formula & symmetry & case & theory & remark & result \\
\hline
ordered Hf$_{0.5}$Zr$_{0.5}$O$_{2}$ & Pc, monoclinic & V$_{\mathrm{Hf}}$, N↑ − N↓ equivalent to 0 μB at q = -2 and 1 μB at q = -3, higher-lying local minimum at q = -3 & HSE06 & a lower electronic state was found; one charge is never the lowest (negative U); one vibration describes it poorly; the host also self-traps holes; such barriers missed their lab check, and real ones can be far lower & E$_{b}$,p (classical, CC diagram, q = -3 before capture) 0.39 eV \\
reaction Co(acac)* → Co(CH3C(O)CC(CH3)O)* + H* on Co/Si-terminated CoSi2(110) & - & acac: acetylacetonate & harmonic transition-state theory on optB88-vdW//rev-vdW-DF2 & the same calculation in rev-vdW-DF2 missed its lab check on barriers; the surface itself rearranges; DFT didn't follow the whole path & log₁₀ of the forward rate constant k$_{f}$ (s⁻¹) at 200 °C 6.1; log₁₀ of the forward rate constant k$_{f}$ (s⁻¹) at 300 °C 7.4; log₁₀ of the forward rate constant k$_{f}$ (s⁻¹) at 400 °C 8.2; 300 °C reverse rate constant per site at unit coverages, log10(k/s⁻¹) 6.1 \\